First-principles data

At the optB86b-vdW level, an antiparallel bilayer of InSe sliding from AbbA BaaB to AbbA CbbC stacking (sites labeled bottom to top, uppercase for anions and lowercase for cations) (remark: not checked against measurements; sensitive to the choice of valence shells) shows an interlayer binding energy (in AbbA CbbC stacking) of 19.03 meV/Å², a sliding barrier (out of AbbA CbbC stacking) of 23.80 meV per unit cell, a sliding barrier per area (out of AbbA CbbC stacking) of 1.699 meV/Å², a sliding barrier (out of AbbA BaaB stacking) of 15.88 meV per unit cell and a peak interlayer shear stress (out of AbbA CbbC stacking) of 364 MPa.
At the r2SCAN+rVV10 level, a 5-layer stack of MoS2 in AbA CaC BcB CbC BaB stacking (sites labeled bottom to top, uppercase for anions and lowercase for cations) (remark: not checked against measurements) shows an interlayer binding energy (per interface) of 22.18 meV/Å², an electrostatic potential step (vacuum above minus below) of 56.5 mV and an out-of-plane 2D polarization (positive upward) of 0.500 pC/m.
At the DFT (LDA) level, a 4-layer stack of WS2 in AbA BcB CaC AcA stacking (sites lettered from the bottom, anions in capitals) (remark: not checked against measurements; the LDA lacks long-range dispersion) shows an interlayer binding energy (per interface) of 12.30 meV/Å².
At the rev-vdW-DF2 level, 2L MoSe2 (R-type, AbA BcB → AbA CaC sliding) (sites labeled bottom to top, uppercase for anions and lowercase for cations) (remark: not checked against measurements; sensitive to the choice of valence shells) shows an interlayer binding energy of 22.48 meV/Å², a sliding barrier of 17.40 meV per unit cell, a sliding barrier per area of 1.852 meV/Å² and a peak interlayer shear stress of 493 MPa.
According to rev-vdW-DF2, a stack of α-In2Se3 (fourfold side down), α-In2Se3 (fourfold side down) and α-In2Se3 (fourfold side up) (bottom to top) in AbBcA CaAbC BaCcB stacking (sites lettered from the bottom, anions in capitals) (remark: not checked against measurements; rough, as the gap is nearly or fully closed) has an interlayer binding energy (per interface) of 16.94 meV/Å², an electrostatic potential step (vacuum above minus below) of -679.4 mV and an out-of-plane 2D polarization (positive upward) of -6.016 pC/m.